First-principles data

Formula; Space group; Theory; Remark; Highest-frequency Γ mode without LO–TO splitting [cm⁻¹]
δ-SnAu; P6_3/mmc, No. 194; DFT-LDA; without LO-TO splitting; 169
MgZn3STe3; R3m; PET-MAD-S 1.6 (machine-learned potential); without LO-TO splitting; 324